BaCaZr2O6 (Amm2) by LDA => electron effective mass 0.76 electron masses
Mg2Cd4Se3Te3 (P3m1, no. 156), under uniaxial strain of -2.4% in the [11-20] direction by PBEsol => electron effective mass 0.09 electron masses
ordered BeCdSe0.5Te1.5 (R3m, no. 160) by PBE => electron effective mass 0.13 electron masses
Zn4S3O (Cm, no. 8), (010)-plane biaxial strain: +2.4% by PBE+D3(BJ) => electron effective mass 0.15 electron masses
Sr3O2Se (P-3m1, no. 164) by PBEsol => electron effective mass 0.44 electron masses
ordered AlSe0.75S0.25 (P3m1, no. 156) by rev-vdW-DF2 => electron effective mass 0.56 electron masses
ordered Ba0.5Sr0.5F2 (Fd-3m, no. 227) by PBE => electron effective mass 0.50 electron masses
ordered Sn0.5Ge0.5TiO4 (P3, no. 143), 3 GPa by PBEsol+U => electron effective mass 1.34 electron masses
Ge2ZrO6 (Immm) by PBE => electron effective mass 0.23 electron masses
GeC7 (P-43m), -1% biaxial strain in the (001) plane by PBE => electron effective mass 0.43 electron masses
Mg5Sn2O7 (C2/m, no. 12) by optB86b-vdW => electron effective mass 0.40 electron masses
ordered Sc0.5Al0.5N (P4/mmm, no. 123), +3% shear, axes [100] and [001] by SCAN => electron effective mass 0.28 electron masses
Ga2GeSiO7 (Cm, no. 8) by r2SCAN => electron effective mass 0.35 electron masses
Ta2O5 (Cmmm), +3% biaxial strain in the (001) plane, other dimensions held by SCAN (remark: doubtful) => electron effective mass 0.45 electron masses
GaScO3 (Cm, no. 8), +5.4% shear, axes [001] and [010] by PBEsol => electron effective mass 0.41 electron masses
ordered Mg0.5Zn0.5Se0.25Te0.75 (Fmm2, no. 42) by PBE => electron effective mass 0.13 electron masses